Calculated properties

We ran DFT-r2SCAN on calcium silver germanide (Ca3Ag2Ge2) in Pbcm, #57 and found that its shortest Ag–Ge bond length is 2.69 Å and its shortest Ca–Ge bond length is 3.01 Å.
We ran r2SCAN+U+rVV10 on MoSe6ICl6 in P-1, #2 and found that its smallest selenium–selenium separation d_min is 2.30 Å, its shortest Mo–Cl bond length is 2.34 Å and its shortest Se–I bond length is 2.76 Å.
When molybdenum nickel boride (MoNiB) in P21/m, #11 is calculated with DFT-r2SCAN, the shortest Ni–B bond length is 2.10 Å and the shortest Mo–B bond length is 2.31 Å.
We ran r2SCAN+rVV10 on Tl2AsHSe4 in P1, #1 and found that its shortest H–Se bond length is 1.48 Å, its shortest As–Se bond length is 2.32 Å and its shortest Tl–Se bond length is 3.11 Å.
We ran r2SCAN+rVV10 on RbPHSe3 in C2/m, #12 and found that its shortest H–Se bond length is 1.76 Å, its shortest P–Se bond length is 2.14 Å and its shortest Rb–Se bond length is 3.59 Å.
When potassium plutonium chloride (KPu2Cl6) in P-31m, #162 is calculated with r2SCAN+rVV10, the shortest Pu–Cl bond length is 2.79 Å and the shortest K–Cl bond length is 3.10 Å.
When the Zr-Mn compound Zr3Mn in Cmcm, #63 is calculated with DFT-r2SCAN, the shortest Zr–Mn bond length is 2.81 Å.
We ran DFT-r2SCAN on the Zr-Pt-Au compound Zr2Pt9Au in P4/mmm, #123 and found that its shortest Zr–Pt bond length is 2.77 Å, its smallest platinum–platinum separation d_min is 2.82 Å and its shortest Pt–Au bond length is 2.83 Å.
When potassium hafnium titanium oxide (K2HfTiO5) in Cmc21, #36 is calculated with DFT-r2SCAN, the shortest Ti–O bond length is 1.72 Å, the shortest Hf–O bond length is 2.00 Å and the shortest K–O bond length is 2.58 Å.
When cesium potassium copper arsenide (CsK3Cu2As2) in Pm, #6 is calculated with r2SCAN+rVV10, the shortest Cu–As bond length is 2.32 Å, the shortest K–As bond length is 3.36 Å, the shortest K–Cu bond length is 3.42 Å and the shortest Cs–K bond length is 3.49 Å.
When erbium cobalt oxide (ErCoO3) in Pnma, #62 is calculated with r2SCAN+U, the shortest Co–O bond length is 1.91 Å and the shortest Er–O bond length is 2.19 Å.
When Ti2SeS3 in Pm, #6 is calculated with r2SCAN+rVV10, the shortest Ti–S bond length is 2.41 Å and the shortest Ti–Se bond length is 2.55 Å.
We ran r2SCAN+U on Cr2Te4O11 in P21/c, #14 and found that its shortest Te–O bond length is 1.86 Å and its shortest Cr–O bond length is 1.95 Å.
When the Ca-Ag-Zn-In compound CaAg4ZnIn2 in R-3m, #166 is calculated with DFT-r2SCAN, the shortest Ag–Zn bond length is 2.62 Å, the shortest Ag–In bond length is 2.75 Å and the shortest Ca–Ag bond length is 3.18 Å.
When the W-Mo compound WMo in P4/nmm, #129 is calculated with DFT-r2SCAN, the shortest W–Mo bond length is 2.73 Å and the smallest molybdenum–molybdenum separation d_min is 2.74 Å.
We ran DFT-r2SCAN on the Sc-Pd-Cu compound Sc3Pd12Cu in P4/mmm, #123 and found that its shortest Pd–Cu bond length is 2.72 Å, its smallest palladium–palladium separation d_min is 2.72 Å and its shortest Sc–Pd bond length is 2.79 Å.
We ran DFT-r2SCAN on Hf4Au2CN in P-3m1, #164 and found that its shortest Hf–N bond length is 2.26 Å, its shortest Hf–C bond length is 2.28 Å and its shortest Hf–Au bond length is 2.91 Å.
When Sn(SH)I in C2/m, #12 is calculated with r2SCAN+rVV10, the shortest H–S bond length is 1.35 Å, the shortest Sn–S bond length is 2.76 Å and the shortest Sn–I bond length is 3.00 Å.
We ran r2SCAN+U on RbV2(PO4)3 in C2, #5 and found that its shortest P–O bond length is 1.51 Å, its shortest V–O bond length is 1.85 Å and its shortest Rb–O bond length is 2.83 Å.
When La6Ti2O5S8 in P21/m, #11 is calculated with DFT-r2SCAN, the shortest Ti–O bond length is 1.83 Å, the shortest Ti–S bond length is 2.31 Å, the shortest La–O bond length is 2.44 Å and the shortest La–S bond length is 2.78 Å.
When the Ba-Y-Pt-Zn compound BaYPt2Zn2 in P-3m1, #164 is calculated with DFT-r2SCAN, the shortest Pt–Zn bond length is 2.56 Å, the shortest Y–Pt bond length is 3.01 Å and the shortest Ba–Zn bond length is 3.52 Å.
We ran DFT-r2SCAN on the Ru-Pd-Pt compound RuPdPt2 in R-3m, #166 and found that its shortest Ru–Pt bond length is 2.69 Å and its smallest palladium–palladium separation d_min is 2.76 Å.
We ran DFT-r2SCAN on silver ruthenium oxide (AgRuO3) in Pmmm, #47 and found that its shortest Ru–O bond length is 1.83 Å and its shortest Ag–O bond length is 2.28 Å.
We ran r2SCAN+U on PbNi6Mn2Te3O18 in P63/m and found that its shortest Te–O bond length is 1.90 Å, its shortest Ni–O bond length is 2.02 Å, its shortest Mn–O bond length is 2.13 Å and its shortest Pb–O bond length is 2.64 Å.
When the Zr-Co-Pd compound Zr2CoPd in Amm2, #38 is calculated with DFT-r2SCAN, the shortest Zr–Co bond length is 2.65 Å and the shortest Zr–Pd bond length is 2.77 Å.
When Ag2PbCdCl6 in R-3 is calculated with r2SCAN+rVV10, the shortest Cd–Cl bond length is 2.63 Å, the shortest Ag–Cl bond length is 2.66 Å and the shortest Pb–Cl bond length is 2.88 Å.
When the Sc-Zr-Ti-In compound ScZrTiIn in P4/nmm, #129 is calculated with DFT-r2SCAN, the shortest Zr–Ti bond length is 3.04 Å, the smallest scandium–scandium separation d_min is 3.05 Å and the shortest Zr–In bond length is 3.05 Å.
When Dy3(SeO3)4F in P63mc, #186 is calculated with DFT-r2SCAN, the shortest Se–O bond length is 1.69 Å, the shortest Dy–O bond length is 2.32 Å and the shortest Dy–F bond length is 2.33 Å.
We ran r2SCAN+U on CuTa2(P2O7)3 in P21/c, #14 and found that its shortest P–O bond length is 1.46 Å, its shortest Ta–O bond length is 1.95 Å and its shortest Cu–O bond length is 1.96 Å.
We ran r2SCAN+rVV10 on Ca2AuAs in Amm2 and found that its shortest Au–As bond length is 2.87 Å, its shortest Ca–As bond length is 3.04 Å and its shortest Ca–Au bond length is 3.04 Å.
We ran DFT-r2SCAN on Ti2ZnSb3 in P-4m2 and found that its shortest Zn–Sb bond length is 2.71 Å and its shortest Ti–Sb bond length is 2.86 Å.
We ran DFT-r2SCAN on the Ca-Cu-Ga compound Ca2Cu2Ga3 in C2/m, #12 and found that its shortest Cu–Ga bond length is 2.46 Å and its shortest Ca–Cu bond length is 2.94 Å.